1. Ba2Se3 (I41md, no. 109): DFT-r2SCAN lattice parameter a 6.207 Å, lattice constant c 16.89 Å, mass per unit volume 5.221 g/cm3, mean distance to the closest neighbouring atom 2.887 Å
2. ZrSn2S5Se (P3m1): r²SCAN+D3(BJ) lattice parameter a 3.690 Å, lattice constant c 17.88 Å, mass per unit volume 4.473 g/cm3, mean distance to the closest neighbouring atom 2.585 Å, minimum first-shell distance around Se 2.670 Å, d_max from Se to its first coordination shell 2.670 Å
3. In3N7Sc4 (R3m, no. 160), under uniaxial strain of -3% in the [0001] direction: DFT-r2SCAN lattice parameter a 3.260 Å, lattice constant c 53.35 Å, mass per unit volume 6.312 g/cm3, mean distance to the closest neighbouring atom 2.259 Å, minimum first-shell distance around Sc 2.235 Å, d_max from Sc to its first coordination shell 2.264 Å
4. ordered Cd0.75Hg0.25Te (P-43m, no. 215): DFT-r2SCAN lattice parameter a 6.561 Å, mass per unit volume 6.162 g/cm3, mean distance to the closest neighbouring atom 2.840 Å
5. PtS6Se2Sn3 (P3m1, no. 156), under uniaxial strain of +1.2% in the [11-20] direction: r²SCAN+D3(BJ) lattice parameter a 3.672 Å, lattice constant c 23.41 Å, mass per unit volume 5.435 g/cm3, mean distance to the closest neighbouring atom 2.543 Å, minimum first-shell distance around Sn 2.561 Å, d_max from Sn to its first coordination shell 2.672 Å
6. zinc aluminum selenide (I-42m, no. 121), under biaxial strain of +2% in the (110) plane: DFT-HSE06 lattice parameter a 5.490 Å, lattice constant c 11.61 Å, mass per unit volume 4.131 g/cm3, mean distance to the closest neighbouring atom 2.429 Å, minimum first-shell distance around Zn 2.487 Å, d_max from Zn to its first coordination shell 2.492 Å [measured: unstrained ZnAl2Se4 (chalcopyrite type, I-4): density = 4.37 g/cm³]
7. Mn3Nb2V (P4/mmm, no. 123), under biaxial strain of +1% in the (110) plane: DFT-r2SCAN lattice parameter a 2.991 Å, lattice constant c 9.069 Å, mass per unit volume 8.221 g/cm3, mean distance to the closest neighbouring atom 2.568 Å, minimum first-shell distance around Mn 2.525 Å, d_max from Mn to its first coordination shell 3.125 Å
8. KScTe2 (R-3m, no. 166): DFT-r2SCAN lattice parameter a 4.304 Å, lattice constant c 24.38 Å, mass per unit volume 4.321 g/cm3, mean distance to the closest neighbouring atom 3.095 Å, avg. distance from Te to its 3 NNs 2.965 Å
9. Co2NbZn (Fm-3m, no. 225): DFT-r2SCAN lattice parameter a 5.885 Å, mass per unit volume 8.999 g/cm3, mean distance to the closest neighbouring atom 2.548 Å, minimum first-shell distance around Zn 2.548 Å, d_max from Zn to its first coordination shell 2.548 Å
10. Cs4Pt2S2TeSe (Cm), at 4 GPa: DFT-r2SCAN lattice parameter a 8.339 Å, b lattice parameter 10.43 Å, lattice constant c 7.515 Å, mass per unit volume 6.793 g/cm3, mean distance to the closest neighbouring atom 2.822 Å, minimum first-shell distance around Se 2.470 Å
11. Hf2ZrRh (P4/mmm), -0.8% uniaxial strain along [110]: DFT-r2SCAN lattice parameter a 3.272 Å, lattice constant c 7.370 Å, mass per unit volume 11.60 g/cm3, mean distance to the closest neighbouring atom 2.878 Å, minimum first-shell distance around Zr 3.103 Å, d_max from Zr to its first coordination shell 3.685 Å
12. AcCuF6 (C2/m, no. 12): DFT-HSE06 lattice parameter a 6.175 Å, b lattice parameter 7.166 Å, lattice constant c 4.728 Å, mass per unit volume 6.593 g/cm3, mean distance to the closest neighbouring atom 1.973 Å, lattice parameter β (conventional cell) 103.1 deg